With DFT (r2SCAN), we obtain for Pt₅SnP [P4/mmm] an elastic constant (C11) of 291 GPa, an elastic constant (C12) of 238 GPa, an elastic constant (C13) of 157 GPa, an elastic constant (C33) of 306 GPa, an elastic constant (C44) of 17.6 GPa and an elastic constant (C66) of 121 GPa.
Calculations on YF₃ [P6₃/mmc] with DFT (r2SCAN) (remark: elastically unstable) yield an elastic constant (C11) of 149 GPa, an elastic constant (C12) of 196 GPa, an elastic constant (C13) of 70.6 GPa, an elastic constant (C33) of 315 GPa and an elastic constant (C44) of 33.9 GPa.
Calculations on Ti8CO3 [C2/m] with DFT (r2SCAN) yield an elastic constant (C46) of -39.9 GPa.
Calculations on AgF2 [Pbcn] with r2SCAN+rVV10 yield an elastic constant (C44) of 33.0 GPa, an elastic constant (C55) of 22.9 GPa and an elastic constant (C66) of 19.2 GPa.
With DFT (r2SCAN), we obtain for CaLaMg₁₀ [Pmmm] an elastic constant (C44) of 21.0 GPa, an elastic constant (C55) of 27.9 GPa and an elastic constant (C66) of 28.8 GPa.
Calculations on Mg₂Ru₅AlP₂ [P4/mbm] with DFT (r2SCAN) yield an elastic constant (C11) of 283 GPa, an elastic constant (C12) of 128 GPa, an elastic constant (C13) of 127 GPa, an elastic constant (C33) of 364 GPa, an elastic constant (C44) of 102 GPa and an elastic constant (C66) of 95.4 GPa.
Calculations on NbNiPd6 [Fmmm] with DFT (r2SCAN) yield an elastic constant (C44) of 100 GPa, an elastic constant (C55) of 43.8 GPa and an elastic constant (C66) of 103 GPa.
Calculations on Sr₂LaBiO₆ [C2/m] with DFT (r2SCAN) yield an elastic constant (C11) of 193 GPa, an elastic constant (C12) of 57.8 GPa, an elastic constant (C13) of 94.8 GPa, an elastic constant (C22) of 182 GPa, an elastic constant (C23) of 95.8 GPa and an elastic constant (C33) of 196 GPa.
Calculations on La₂MgAu₄Sn [P3̄m1] with DFT (r2SCAN) yield an elastic constant (C11) of 108 GPa, an elastic constant (C12) of 74.1 GPa, an elastic constant (C13) of 65.2 GPa, an elastic constant (C33) of 108 GPa, an elastic constant (C44) of 21.0 GPa and an elastic constant (C14) of -3.7 GPa.
Calculations on LaBiO₄ [P2₁/c] with DFT (r2SCAN) yield an elastic constant (C46) of 2.1 GPa.
Calculations on VCrIrPt [Pmmm] with DFT (r2SCAN) yield an elastic constant (C11) of 395 GPa, an elastic constant (C12) of 171 GPa, an elastic constant (C13) of 147 GPa, an elastic constant (C22) of 333 GPa, an elastic constant (C23) of 174 GPa and an elastic constant (C33) of 328 GPa.
Calculations on CsK₂Ag₃Sb₂ [R3̄m] with r2SCAN+rVV10 yield an elastic constant (C11) of 39.2 GPa, an elastic constant (C12) of 15.3 GPa, an elastic constant (C13) of 16.2 GPa, an elastic constant (C33) of 38.1 GPa, an elastic constant (C44) of 17.3 GPa and an elastic constant (C14) of -4.5 GPa.